First-principles data

A sheet of GeSb2Se4 [R3m] (1 layer) was studied in HSE06 (remark: doubtful), where its electron affinity χ equals 5.5 eV.

A (110) slab of indium(III) antimonide (InSb) (approx. thickness 9 Å, As instead of the outermost Sb) was studied in HSE06@PBE, where its calculated electronic band gap equals 0.9 eV.

Within PBE0@PBE, a substitutional Cl impurity at the S site (site 3 of 4) in a sheet of Mo3S4Se2 (substituted fraction x = 1/12) (remark: doubtful) is found to have an ionization potential of 4.8 eV.

Within PBEsol, the (10-10) surface of wurtzite MgSe [P63mc] (11.0 Å film) is found to have an ionization potential of 6.3 eV.

A nanosheet of SnPtSe4 [C2/m] (2-layer stack) was studied in r²SCAN+rVV10, where its effective mass of electrons equals 0.43 m0.

A neutral As-on-Co antisite in CaCo2As2 [I4/mmm] (25-atom cell) was studied in PBEsol, where its average outward relaxation of the first-neighbor shell around the defect equals 0.235 angstrom and its maximum host-atom displacement Δr_max equals 0.595 angstrom.

Experimentally, HfC (phase not stated) has a mean surface energy of 2.13 J/m² (1723 K, multiphase equilibrium). The (110) facet of rock-salt hafnium monocarbide (4.9 Å thin film) was studied in PBEsol, where its γ_surf equals 4.0 J/m^2.

The (010) facet of TaW [Cmmm] (9.1 Å thin film) was studied in PET-MAD-S 1.6 (machine-learned potential), where its γ_surf equals 2.9 J/m^2.

A substitutional Cl impurity at the Se site (site 1 of 3) in HfSnSe3Te [P3m1] (3.7% Cl-doped) was studied in rev-vdW-DF2, where its electronic density of states near the Fermi level (within about 0.4 eV) equals 0.188 states/eV per atom.

Within PBE, the (10-10) facet of CuAl3 [P-3m1] (4.8 Å thin film) (remark: doubtful: it includes the strain energy of another functional's geometry) is found to have a γ_surf of 0.6 J/m^2.

Within r²SCAN, ordered Cd1.5Hg1.5Zn2BeS6 [Cm] is found to have a volume per atom of 22 Å³ per atom.

Within PBEsol, the (110) facet of CoPdNi [I4mm] (9.2 Å thin film) is found to have a ⟨d_NN⟩ of 2.418 angstrom, a film thickness measured between the outermost atomic centers of 7.565 angstrom and a minimum atomic pair distance r_min of 2.317 angstrom.

Within LDA, ordered Si0.125Ge0.875 [R3] is found to have an electronic density of states near the Fermi level (within about 0.4 eV) of 0.177 states/eV per atom and a mixing enthalpy (reference states: Si and Ge, both in space group Ia-3) of 7.231 meV per atom.

Within PET-MAD-S 1.6 (machine-learned potential), the (101) facet of dizirconium silicide (Zr2Si) [I4/mcm] (8.2 Å thin film) is found to have a γ_surf of 2.0 J/m^2.

A substitutional vanadium impurity at the Hf site in HfTi2N3 [I4/mmm] (substituted fraction x = 1/5) was studied in revPBE, where its electronic density of states near the Fermi level (within about 0.4 eV) equals 0.423 states/eV per atom.

Experimentally, ZrTiO4 (orthorhombic, Pbcn) has a density of 5.15 g/cm³ (theoretical density from unit cell). Within PBEsol, ZrTiO4 [Pmn21] is found to have a lattice parameter a of 3.892 angstrom, a lattice parameter b of 6.233 angstrom, a lattice parameter c of 9.265 angstrom, a mass density of 3.001 g/cm³, a ⟨d_NN⟩ of 1.885 angstrom and a minimum atomic pair distance r_min of 1.796 angstrom.